According to DFT (LDA), orthorhombic TlCuO [Cmcm] has a lowest ω<sub>opt</sub>(Γ) (< 0 if imaginary) of -91.94 cm⁻¹.